We ran HSE06 on orthorhombic PrO4N in Aem2, orthorhombic (remark: 4f levels left out) and found that its theoretical energy band gap is 4.71 eV.
We ran r²SCAN on triclinic Al16HgBa7O32 in P1, triclinic and found that its shear modulus is 42 GPa and its E-modulus is 107 GPa.